DFT results

- tetragonal LuNiC2 [P4/nmm]: DFT-r2SCAN modulus of elasticity in shear 102 GPa, Young's modulus E 261 GPa
- orthorhombic Ba4MgO5 [Cmc21]: DFT-r2SCAN modulus of elasticity in shear 20 GPa, Young's modulus E 52 GPa
- tetragonal NiTi2N2 [I4/mmm]: DFT-r2SCAN modulus of elasticity in shear 155 GPa, Young's modulus E 388 GPa
- α-BIBO [C2]: DFT-r2SCAN modulus of elasticity in shear 31.7 GPa, Young's modulus E 79 GPa
- CaGaGe [P63/mmc]: DFT-r2SCAN modulus of elasticity in shear 38.9 GPa, Young's modulus E 94 GPa
- rhombohedral CoSn(BO3)2 [R-3]: r2SCAN+rVV10 modulus of elasticity in shear 84 GPa, Young's modulus E 217 GPa
- Li2OsSi3 [P63/mmc]: DFT-r2SCAN modulus of elasticity in shear 68 GPa, Young's modulus E 171 GPa
- tetragonal AcZn2GeSi [I4mm]: r2SCAN+rVV10 modulus of elasticity in shear 32 GPa, Young's modulus E 84 GPa
- delafossite CuTaN2 [R-3m]: DFT-r2SCAN modulus of elasticity in shear 67 GPa, Young's modulus E 183 GPa
- cubic RbI2Cl [P213]: r2SCAN+rVV10 modulus of elasticity in shear 4.1 GPa, Young's modulus E 11 GPa
- hexagonal Ba5Ru2O9Br2 [P63/mmc]: r2SCAN+rVV10 modulus of elasticity in shear 19 GPa, Young's modulus E 49 GPa
- orthorhombic ErScIr4Si4 [Pmma]: DFT-PBE modulus of elasticity in shear 54.7 GPa, Young's modulus E 150 GPa
- hexagonal KHgP [P63/mmc]: DFT-r2SCAN modulus of elasticity in shear 21 GPa, Young's modulus E 53 GPa
- tetragonal CsPt3In4 [P4/mmm], no spin: DFT-r2SCAN modulus of elasticity in shear 15 GPa, Young's modulus E 35 GPa
- trigonal Bi2CdO6 [P-31m]: r2SCAN+rVV10 modulus of elasticity in shear 41 GPa, Young's modulus E 110 GPa
- orthorhombic BiZnPd2O6 [Cccm]: r2SCAN+rVV10 modulus of elasticity in shear 67 GPa, Young's modulus E 179 GPa
- orthorhombic TaIrB4 [Pmma]: DFT-r2SCAN modulus of elasticity in shear 207.4 GPa, Young's modulus E 502 GPa
- cubic BST 50/50 [Fm-3m]: DFT-r2SCAN modulus of elasticity in shear 121 GPa, Young's modulus E 297 GPa
- tetragonal PdBi2: DFT-r2SCAN modulus of elasticity in shear 13 GPa, Young's modulus E 37 GPa
- hexagonal NaCaSb [P63/mmc]: r2SCAN+rVV10 modulus of elasticity in shear 18 GPa, Young's modulus E 47 GPa
- tetragonal Co3Au5Ga4 [P4/mmm]: DFT-r2SCAN modulus of elasticity in shear 34 GPa, Young's modulus E 96 GPa
- hexagonal NaCuTe [P63/mmc]: r2SCAN+rVV10 modulus of elasticity in shear 21.9 GPa, Young's modulus E 55.3 GPa
- hexagonal SrNiSi [P63/mmc]: DFT-r2SCAN modulus of elasticity in shear 20 GPa, Young's modulus E 54 GPa
- rhombohedral gallium(III) fluoride [R-3c]: r2SCAN+U modulus of elasticity in shear 50.7 GPa, Young's modulus E 109 GPa